According to ωB97X-D3(BJ), the transition state of the gas-phase ligand exchange PtH(CH3)(CO)2 + BH3 → PtH2(CO)2 + BH2CH3 (singlet path) has a breaking platinum–carbon bond distance of 2.17 Å, a breaking-bond Pt-C MBO of 0.69, a breaking boron–hydrogen bond distance of 1.24 Å, a breaking-bond B-H MBO of 0.88, a forming Pt–H bond length of 2.14 Å and a MBO of the forming Pt–H bond of 0.06.
At the ωB97X-D3(BJ) level, the gas-phase protolysis Pt(MeCp)(CH3)2(NH2) + NH3 → Pt(MeCp)(CH3)(NH2)2 + CH4 shows a Pt–C interatomic distance for the bond that reacts in the first reactant of 2.05 Å, a Pt–C Mayer bond order in the first reactant (reacting bond) of 0.94, a Hirshfeld charge q_Pt in reactant 1 of 0.52 e, a d(H–N) of the reacting bond in the second reactant of 1.01 Å and a MBO(H–N) for the reacting bond in the second reactant of 1.00.
According to ωB97X-D3(BJ), the gas-phase ligand exchange PtF6 + Ga(CH3)3 → Pt(CH3)F5 + Ga(CH3)2F (remark: a species has a lower, rearranged form; a species is a high-lying triplet, not what would really form) has a r_Pt–C (new bond in product 1) of 2.07 Å, a Pt-C Mayer BO (bond formed, product 1) of 0.87 and a charge on Pt in the first product from Hirshfeld population analysis of 0.90 e.